crystal; symmetry; functional; volume per atom [Å^3/atom]
La₈P₄Se₂S; C2/m, no. 12; PET-OMat-S (machine-learned potential); 29.1